diffusion of the pair of substitutional S and a vacancy on Si sites along the coincidence interface of tetragonal MoSi2(110) with Ta-terminated WC-type TaN(0001), matched at 4:9 surface cells, rotated by 0.1°, TaN strained by 2.8% and 2.5% / RPBE (remark: the same calculation in r2SCAN missed its lab check; an idealized interface) / migration activation energy Ea,m parallel to [-111]: 2.61 eV / in-plane diffusion barrier ⊥ [-111]: 2.77 eV / lowest-direction migration energy relative to bulk: 1.56 eV / migration barrier in the easiest direction minus the bulk's, plus the segregation energy: -0.39 eV
gas-phase ion-pair formation e⁻ + SiCl2(NHtBu) → SiCl2⁻ + NHtBu⁺ (rearranged) + e⁻ / CCSD(T)//ωB97X-D3(BJ) (remark: not checked against measurements) / Eth (thermochemical, 0 K): 6.43 eV